K₂NaInAs₂ [Ibam]
functional: HSE06@PBE
theoretical band-gap energy: 1.17 eV

ZrWS₄ [P6̄m2], -1% biaxial strain in the (0001) plane
functional: DFT (LDA)
theoretical band-gap energy: 0.00 eV